## Zn2HgPI3 [Pm]
PET-OMAD-S (machine-learned potential) results
ΔE_f: -0.5 eV/atom

## MnS [I4̄m2, no. 119]
r2SCAN results
ΔE_f: -1.2 eV/atom
experiment: MnS (alabandite, Fm-3m): formation enthalpy = -213.8 kJ/mol (298.15 K)

## ZnIn₂O₄ [Imma, no. 74]
LDA results
remark: doubtful: it includes the strain energy of another functional's geometry
ΔE_f: -1.8 eV/atom

## LaHgSi [I4₁md, no. 109]
r2SCAN+SOC results
ΔE_f: -0.7 eV/atom

## Fe₃Sn₂Pb [P6̄m2, no. 187]
r2SCAN+rVV10 results
ΔE_f: 0.1 eV/atom

## Ge5Si2C [P3m1]
HSE06 results
ΔE_f: 0.3 eV/atom

## ZrNiSi [C2/m, no. 12]
r2SCAN+rVV10 results
ΔE_f: -0.9 eV/atom

## W₃Ir₅ [Amm2, no. 38]
r2SCAN results
ΔE_f: -0.3 eV/atom

## InHgF₃ [Pm3̄m, no. 221]
vdW-DF-cx results
ΔE_f: -1.8 eV/atom

## CaMn₂Sb₂ [P2₁/m, no. 11]
r2SCAN results
remark: doubtful: it relaxed to a cell whose proportions differ from the given one's by over 8%
ΔE_f: -0.5 eV/atom

## ordered Cs₀.₄Na₀.₆H [C2/m, no. 12]
r2SCAN results
ΔE_f: -0.2 eV/atom

## Ga₄NAs₂P [I4̄2m, no. 121]
r2SCAN results
ΔE_f: -0.4 eV/atom